{"formula": "AlLiSe2", "sg": "I-42d", "case": "uniaxial strain ∥ [100]: -0.8%", "xc": "TASK", "directionally averaged hole effective mass (harmonic mean) [m_0]": 0.690}
{"formula": "SnHf2S2Se4", "sg": "P3m1", "xc": "r2SCAN+D3(BJ)", "directionally averaged hole effective mass (harmonic mean) [m_0]": 0.294}
{"formula": "SnSr2O4", "sg": "P21/c", "case": "uniaxial strain ∥ [010]: -0.8%", "xc": "optB88-vdW", "remark": "doubtful", "directionally averaged hole effective mass (harmonic mean) [m_0]": 3.711}
{"formula": "N2Se3O", "sg": "Cc", "xc": "rev-vdW-DF2", "remark": "doubtful", "directionally averaged hole effective mass (harmonic mean) [m_0]": 2.275}
{"formula": "C9H3Cl2NO2S", "sg": "C2/c", "case": "pressure: 3 GPa", "xc": "r2SCAN+D4", "remark": "doubtful", "directionally averaged hole effective mass (harmonic mean) [m_0]": 3.825}
{"formula": "NaK2P", "sg": "P63/mmc", "xc": "LDA", "directionally averaged hole effective mass (harmonic mean) [m_0]": 0.921}
{"formula": "AuNaCaGeS4", "sg": "C2", "xc": "GLLB-SC", "directionally averaged hole effective mass (harmonic mean) [m_0]": 1.124}
{"formula": "Zn3Cd3Se5Te", "sg": "P3m1", "case": "ε_biax = -0.8% in the (0001) plane", "xc": "GGA-PBEsol", "remark": "doubtful: two programs disagree under PBEsol", "directionally averaged hole effective mass (harmonic mean) [m_0]": 0.202}
{"formula": "SnZrSe2S2", "sg": "P-4", "case": "(110) biaxial strain, ε∥ = +2.4%, ε⊥ = 0", "xc": "GLLB-SC", "remark": "doubtful", "directionally averaged hole effective mass (harmonic mean) [m_0]": 2.858}
{"formula": "CClN", "sg": "I4mm", "case": "at 1.5 GPa", "xc": "HSE06+D3", "remark": "doubtful", "directionally averaged hole effective mass (harmonic mean) [m_0]": 1.351}
{"formula": "Al3GaSc3N7", "sg": "R3m", "case": "uniaxial strain ∥ [1-100]: +2%", "xc": "r²SCAN", "directionally averaged hole effective mass (harmonic mean) [m_0]": 0.626, "E_strain [meV atom⁻¹]": 4.336, "axial stress under uniaxial loading (tensile positive) [GPa]": 7.109}
{"formula": "Cu3Bi3Te5Se", "sg": "Cm", "xc": "HSE", "remark": "doubtful", "directionally averaged hole effective mass (harmonic mean) [m_0]": 0.531}